Simulation summary

With r2SCAN+rVV10, we obtain for Hf(NMe2)4 adsorbed on GaAs(110), with one OH on each top Ga and one H on each top As (adsorbed without dissociation, 0.74/nm²) (remark: the surface is metastable, as it has a lower form; at best metastable, as a reacted form is lower in r2SCAN+rVV10; a bond of the surface opens) a shortest Hf_ads–O_surf bond distance of 2.15 angstrom, a shortest N_ads–Ga_surf bond distance of 1.95 angstrom, a largest change in Hf-N bond length on adsorption of 0.308 angstrom and a largest change in C-N bond length on adsorption of 0.030 angstrom.